Computed values

Sc2HfPt3 in Immm, orthorhombic by DFT (r2SCAN) -> plasma energy 3.88 eV, RMS Fermi velocity 4.53 ×10⁵ m/s, ρ·λ 16.6 ×10⁻¹⁶ Ω m², lowest plasma frequency ω_p 2.32 eV, ħω_p (max) 5.09 eV, product of bulk resistivity and mean free path (ρ_0λ) along the optimal axis 10.6 ×10⁻¹⁶ Ω m²
Ti5Ir3 in P63/mcm, hexagonal by DFT (r2SCAN) -> plasma energy 2.60 eV, RMS Fermi velocity 1.97 ×10⁵ m/s, ρ·λ 16.4 ×10⁻¹⁶ Ω m², lowest plasma frequency ω_p 1.79 eV, ħω_p (max) 3.72 eV, product of bulk resistivity and mean free path (ρ_0λ) along the optimal axis 9.00 ×10⁻¹⁶ Ω m²
K3Pd2O4 in Cmcm, orthorhombic by DFT (r2SCAN) -> plasma energy 0.44 eV, RMS Fermi velocity 0.65 ×10⁵ m/s, ρ·λ 190 ×10⁻¹⁶ Ω m², lowest plasma frequency ω_p 0.13 eV, ħω_p (max) 0.67 eV, product of bulk resistivity and mean free path (ρ_0λ) along the optimal axis 96.7 ×10⁻¹⁶ Ω m²
LaNiRhGaAs in P4/nmm, tetragonal by DFT (r2SCAN) -> plasma energy 4.21 eV, RMS Fermi velocity 3.89 ×10⁵ m/s, ρ·λ 11.9 ×10⁻¹⁶ Ω m², lowest plasma frequency ω_p 3.35 eV, ħω_p (max) 4.58 eV, product of bulk resistivity and mean free path (ρ_0λ) along the optimal axis 10.7 ×10⁻¹⁶ Ω m²
NiRuZnAl in F-43m, cubic by DFT (r2SCAN) -> plasma energy 5.55 eV, RMS Fermi velocity 6.47 ×10⁵ m/s, ρ·λ 10.9 ×10⁻¹⁶ Ω m²
HoPdIn in P-62m, hexagonal by DFT (r2SCAN) -> plasma energy 3.75 eV, RMS Fermi velocity 3.76 ×10⁵ m/s, ρ·λ 16.2 ×10⁻¹⁶ Ω m², lowest plasma frequency ω_p 2.89 eV, ħω_p (max) 5.05 eV, product of bulk resistivity and mean free path (ρ_0λ) along the optimal axis 9.56 ×10⁻¹⁶ Ω m²
YTi2Co3 in P4/mmm by DFT (r2SCAN) -> plasma energy 3.49 eV, RMS Fermi velocity 4.49 ×10⁵ m/s, ρ·λ 19.0 ×10⁻¹⁶ Ω m², lowest plasma frequency ω_p 2.28 eV, ħω_p (max) 3.97 eV, product of bulk resistivity and mean free path (ρ_0λ) along the optimal axis 15.0 ×10⁻¹⁶ Ω m²
Zr2VSi2 in P4/mbm, tetragonal by DFT (r2SCAN) -> plasma energy 1.89 eV, RMS Fermi velocity 2.04 ×10⁵ m/s, ρ·λ 31.9 ×10⁻¹⁶ Ω m², lowest plasma frequency ω_p 1.84 eV, ħω_p (max) 2.00 eV, product of bulk resistivity and mean free path (ρ_0λ) along the optimal axis 28.1 ×10⁻¹⁶ Ω m²
MgRuZn in Imma, orthorhombic by DFT (r2SCAN) -> plasma energy 5.20 eV, RMS Fermi velocity 6.07 ×10⁵ m/s, ρ·λ 11.6 ×10⁻¹⁶ Ω m², lowest plasma frequency ω_p 4.58 eV, ħω_p (max) 5.58 eV, product of bulk resistivity and mean free path (ρ_0λ) along the optimal axis 9.34 ×10⁻¹⁶ Ω m²
SrIrCu3 in Cmcm by DFT (r2SCAN) -> plasma energy 4.07 eV, RMS Fermi velocity 5.13 ×10⁵ m/s, ρ·λ 16.1 ×10⁻¹⁶ Ω m², lowest plasma frequency ω_p 3.06 eV, ħω_p (max) 5.50 eV, product of bulk resistivity and mean free path (ρ_0λ) along the optimal axis 9.24 ×10⁻¹⁶ Ω m²
NiRhSi in P4/nmm by DFT (r2SCAN) -> plasma energy 3.79 eV, RMS Fermi velocity 3.19 ×10⁵ m/s, ρ·λ 11.5 ×10⁻¹⁶ Ω m², lowest plasma frequency ω_p 3.71 eV, ħω_p (max) 3.83 eV, product of bulk resistivity and mean free path (ρ_0λ) along the optimal axis 11.5 ×10⁻¹⁶ Ω m²
ScMn2Pd5 in I4/mmm, tetragonal by DFT (r2SCAN) -> plasma energy 3.71 eV, RMS Fermi velocity 4.96 ×10⁵ m/s, ρ·λ 20.9 ×10⁻¹⁶ Ω m², lowest plasma frequency ω_p 3.67 eV, ħω_p (max) 3.73 eV, product of bulk resistivity and mean free path (ρ_0λ) along the optimal axis 19.9 ×10⁻¹⁶ Ω m²